DFT results

Task: estimate the PBEsol result for a (0001) film of Si3N4 (about 7 Å thick, with As for the outermost N).
Answer: VBM depth below vacuum 5.17 eV